| compound | space group | theory | remark | net magnetization [μB/atom] |
|---|---|---|---|---|
| trigonal TiTaAuN | P-3m1 | r²SCAN | - | 0.0 |
| CsMg2(BF4)5 | R3m | r²SCAN | - | 0.0 |
| Ni5OF8 | C2/m | r2SCAN+U | - | 0.0 |
| Ce6VO12 | R-3 | r²SCAN | - | 0.3 |
| Ta2Fe3AlSb | Pnma | r²SCAN | - | 0.0 |
| rhombohedral Sr2Pr2O5 | R-3m | r²SCAN | 4f moments left out | 0.0 |
| orthorhombic Ti2BO | Pmmm | r²SCAN | - | 0.0 |
| tetragonal KGaAl4O2N4 | I-4m2 | r2SCAN+rVV10 | - | 0.0 |